DFT results

At the one-shot HSE06 on r2SCAN+rVV10 orbitals and geometries level, a freestanding ZrO2 membrane with (101) faces and 6 cation layers, derived from the tetragonal P42/nmc polymorph (indexed on a 3.6 × 3.6 × 5.2 Å cell, with 2 H2O taken up on each face, doped with 1 Ge for Zr per 45 Å² cell, dopants in the outermost cation layer) (remark: the same calculation in r2SCAN+rVV10 missed its lab check) shows an energy change on moving Ge from the film's middle to the site, negative if favorable of -0.458 eV per Ge.